With revPBE, we obtain for B20 RuGe(001) surface (No. 198) (9.7 Å film) a work function Φ of 4.33 eV.
With GGA-PBE, we obtain for the (110) surface of CoPtAl2 (P4/mmm) (6.4 Å film) a work function Φ of 4.85 eV.
With vdW-DF-cx, we obtain for MnP-type RhGe(001) surface (9.7 Å film) a work function Φ of 4.64 eV.
Calculations on orthorhombic TiPtSi2(100) surface (No. 31) (6.0 Å film) with GGA-PBEsol yield a work function Φ of 4.62 eV.
With GGA-PBE, we obtain for a thin film exposing the (11-20) face of PdTe (about 10 Å thick, with Ni for the outermost Pd) a work function Φ of 4.64 eV.
Calculations on the (110) surface of PtNiCu2 (Pmm2) (6.3 Å film) with GGA-PBE yield a work function Φ of 5.19 eV.
With GGA-PBEsol, we obtain for hexagonal MoWN2(11-20) surface (No. 187) (7.1 Å film) a work function Φ of 4.52 eV.
Calculations on fcc Ni(111) surface (8.0 Å film) with GGA-PBE yield a work function Φ of 5.11 eV. Experimentally, it has a work function of 5.24 eV (single crystal, (111) face, recommended from several methods).
With GGA-PBE, we obtain for orthorhombic TiVSi2(100) surface (No. 71) (3.4 Å film) a work function Φ of 3.68 eV.
With r2SCAN+rVV10, we obtain for the (11-20) surface plane of breithauptite (NiSb) (No. 194) (7.8 Å film) a work function Φ of 4.85 eV.
With r²SCAN, we obtain for hexagonal Laves phase TaCr2(10-10) surface (4.2 Å film) (remark: doubtful) a work function Φ of 4.40 eV.
Calculations on a thin film exposing the (11-20) face of TaC (about 8 Å thick) with PW91 yield a work function Φ of 4.07 eV.
With HSE03, we obtain for cubic ReSTe(001) surface (No. 216) (5.1 Å film) a work function Φ of 4.99 eV.
Calculations on tetragonal LiBi(110) surface (No. 123) (9.4 Å film) with GGA-PBEsol yield a work function Φ of 3.78 eV.
Calculations on a freestanding sheet of CdI2-type FeCl2 (2 layers) with LDA yield a work function Φ of 5.68 eV.
Calculations on tetragonal RhAuPb4(100) surface (No. 97) (14.2 Å film) with GGA-PBEsol yield a work function Φ of 3.77 eV.